Computed values

Within LAK, anhydrous lithium hydroxide [P4/nmm] is found to have a lattice constant a of 3.522 Å and a lattice constant c of 4.229 Å. As measured, LiOH (P4/nmm) has a = 3.55, c = 4.35 Å (tetragonal).